With PBEsol on HSE06 geometries, we obtain for interstitial iridium (Irᵢ) in quartz (SiO₂) [P3₂21, no. 154] (charge +1, spin 1, about C2 symmetry, nucleus: Si with 4 O at 1.59 to 1.67 Å, 2.87 Å from the atom with the most spin, mean of 2 alike) (remark: the isotropic part lacks core polarization) a Si-29 contact hyperfine constant of 1.57 MHz and a ²⁹Si dipolar hyperfine coupling T (A∥ = a_iso + 2T) of -0.45 MHz.

With r2SCAN on HSE06 geometries, we obtain for a nitrogen self-interstitial (Nᵢ) in beta-Si₃N₄ (charge -2, spin 1/2, about C1 symmetry, nucleus: Si with 5 N at 1.76 to 1.86 Å, 1.76 Å from the atom with the most spin) (remark: this charge is never the stable one; the isotropic part lacks core polarization) a Si-29 contact hyperfine constant of 26.9 MHz and a ²⁹Si dipolar hyperfine coupling T (A∥ = a_iso + 2T) of -0.67 MHz.

Calculations on the fluorine–gold complex (Fᵢ–Au_Si) in diamond cubic Si (charge 0, spin 1, about Cs symmetry, nucleus: Si with 4 Si at 2.34 to 2.36 Å, 3.74 Å from the atom with the most spin) with DD-PBE0 on HSE06 geometries (remark: the ground state is unsure; the isotropic part lacks core polarization) yield a Si-29 contact hyperfine constant of -16.8 MHz and a ²⁹Si dipolar hyperfine coupling T (A∥ = a_iso + 2T) of -2.63 MHz.

With r2SCAN on HSE06 geometries, we obtain for interstitial Si in 3C-SiC [F-43m] (3C polytype, charge +1, spin 1/2, about Cs symmetry, nucleus: Si with 4 C at 1.80 to 1.93 Å and 1 Si at 2.32 Å, 2.32 Å from the atom with the most spin) (remark: this charge is never the stable one; the state is in doubt; the isotropic part lacks core polarization) a Si-29 contact hyperfine constant of -39.5 MHz and a ²⁹Si dipolar hyperfine coupling T (A∥ = a_iso + 2T) of -0.51 MHz.